* monolayer of MoS2, then modified (S replaced by F: 1.4 per nm²), recoil ejection of F from the surface, kick along the outward normal to the F atom, which has 3 F-Mo bonds to the surface and lies 0.27 Å below the highest atom, 1.40 nm² cell at 0 K: r2SCAN molecular dynamics (remark: not checked against measurements) residual outward Ek of escaped F (est., E_recoil = 6.652 eV) 1.88 eV